Computed values

| Formula | Case | Theory | Remark | Result |
|---|---|---|---|---|
| fluorinated wurtzite ZnO(10-10), with 11.9 F per nm² | ligand transfer F* + ZrCl4 → Cl* + ZrFCl3, which hands Cl to a top Zn atom (originally bonded to 4 F and 1 O), 1.34 nm² cell | HSE06-D3(BJ)//r2SCAN+rVV10 | not checked against measurements; the surface is metastable, as it has a lower form | energy of the deepest minimum found relative to the separated reactants -2.79 eV; ΔE (most strongly bound state found → separated products) 1.97 eV |
| AlOF in the amorphous phase | ligand transfer F* + AlCl3 → Cl* + AlFCl2, which hands Cl to a top Al atom (originally bonded to 4 F and 2 O), 1.39 nm² cell | HSE06-D3(BJ)//r2SCAN+rVV10 | not checked against measurements; one site of one small amorphous model; the starting site has a lower form | energy of the deepest minimum found relative to the separated reactants -2.34 eV; ΔE (most strongly bound state found → separated products) 2.38 eV |
| α-AlF3(01-12) at its fivefold site | ligand transfer F* + BCl3 → Cl* + BFCl2, which hands Cl to a top Al atom (originally bonded to 5 F; already with 1 Cl in place of as many F), 1.92 nm² cell | HSE06-D3(BJ)//r2SCAN+rVV10 | not checked against measurements | energy of the deepest minimum found relative to the separated reactants -1.36 eV |
| ZnF2 (110) | ligand transfer F* + GeCl4 → Cl* + GeFCl3, which hands Cl to a top Zn atom (originally bonded to 5 F), 1.65 nm² cell | ωB97M-V//r2SCAN+rVV10 | not checked against measurements | energy of the deepest minimum found relative to the separated reactants -1.11 eV; ΔE (most strongly bound state found → separated products) 0.93 eV |
| fluorinated (-111) facet of m-ZrO2 carrying 18.0 F per square nanometre | ligand transfer F* + SnCl4 → Cl* + SnFCl3, which hands Cl to a top Zr atom (originally bonded to 5 F and 3 O), 1.33 nm² cell | rev-vdW-DF2//r2SCAN+rVV10 | not checked against measurements; the starting site has a lower form; the surface is metastable, as it has a lower form | energy of the deepest minimum found relative to the separated reactants -0.30 eV |
| ScF3(100) at its fivefold site | ligand transfer F* + AlCl(CH3)2 → Cl* + AlF(CH3)2, which hands Cl to a top Sc atom (originally bonded to 5 F; already with 1 Cl in place of as many F), 1.62 nm² cell | r2SCAN+rVV10 | not checked against measurements | energy of the deepest minimum found relative to the separated reactants -2.50 eV |